LDA against the same structure run on rhombohedral PbMnO3 (space group R-3m, rhombohedral), compare: structure finished: ΔE (LDA) relative to the lower-lying structure reported for this attempt = 35 meV atom⁻¹
LDA against the same structure run on hexagonal YAuSn (space group P63mc, hexagonal), compare: structure finished: ΔE (LDA) relative to the lower-lying structure reported for this attempt = 28 meV atom⁻¹
LDA against the same structure run on HfNiGe (space group Pnma), compare: structure finished: ΔE (LDA) relative to the lower-lying structure reported for this attempt = 3 meV atom⁻¹
LDA against the same structure run on rutile NbO2 (space group P42/mnm), compare: structure finished: ΔE (LDA) relative to the lower-lying structure reported for this attempt = 30 meV atom⁻¹
LDA against the same structure run on full-Heusler GdPd2Sn, compare: structure finished: ΔE (LDA) relative to the lower-lying structure reported for this attempt = 33 meV atom⁻¹
LDA against the same structure run on tetragonal CrAsO4 (space group I41md, tetragonal), compare: structure finished: ΔE (LDA) relative to the lower-lying structure reported for this attempt = -85 meV atom⁻¹
LDA against the same structure run on CaTa2O6 (space group Pmc21), compare: structure finished: ΔE (LDA) relative to the lower-lying structure reported for this attempt = 25 meV atom⁻¹
LDA against the same structure run on Fe2P-type HfO2, compare: structure finished: ΔE (LDA) relative to the lower-lying structure reported for this attempt = 94 meV atom⁻¹